Simulation summary

AlFe2Si3 (P4/nmm) was studied in DFT-r2SCAN, where its magnetic moment per atom equals 0.00 μB per atom.
Within DFT-PBEsol, Co2BeSi (Fm-3m) is found to have a magnetic moment per atom of 0.00 μB per atom.
Within DFT-r2SCAN, Ti2Ac2O7 (Fd-3m) is found to have a magnetic moment per atom of 0.00 μB per atom.
Within DFT-r2SCAN, CaY2Pd (Pnma) is found to have a magnetic moment per atom of 0.12 μB per atom.
Within DFT-PBE, Ir4LaBa (F-43m) is found to have a magnetic moment per atom of 0.00 μB per atom.
RuLu (Pm-3m) was studied in DFT-PBE, where its magnetic moment per atom equals 0.00 μB per atom.
Within r2SCAN+rVV10, Pb2Pt3 (P-3m1) is found to have a magnetic moment per atom of 0.00 μB per atom.
Cd2GeS4 (I-42m) was studied in HSE06+D3, where its magnetic moment per atom equals 0.00 μB per atom.
Within DFT-r2SCAN, Y2CaCF4 (R-3m) is found to have a magnetic moment per atom of 0.00 μB per atom.
PtThSi (I41md) was studied in r2SCAN+rVV10, where its magnetic moment per atom equals 0.00 μB per atom.
AlNa3Br6 (R3) was studied in r2SCAN+rVV10, where its magnetic moment per atom equals 0.00 μB per atom.
Within DFT-r2SCAN, AlTlO2 (Pna21) is found to have a magnetic moment per atom of 0.00 μB per atom.
Ca19CrS20 (P21) was studied in DFT-r2SCAN (remark: the magnetic order is undecided), where its magnetic moment per atom equals 0.10 μB per atom.
Within DFT-r2SCAN, ThCr2Si2-type Co2SrSi2 is found to have a magnetic moment per atom of 0.00 μB per atom.
BeIr (Pm-3m) was studied in DFT-r2SCAN, where its magnetic moment per atom equals 0.00 μB per atom.
Within DFT-r2SCAN, Sm6Cu16Al7 (Fm-3m) (remark: 4f moments left out) is found to have a magnetic moment per atom of 0.00 μB per atom.